Computed values

| formula | space group | theory | cell volume per atom [Å³/atom] |
|---|---|---|---|
| triclinic lithium titanium oxide (Li4Ti3O7) | P1 | r2SCAN+U | 9.0 |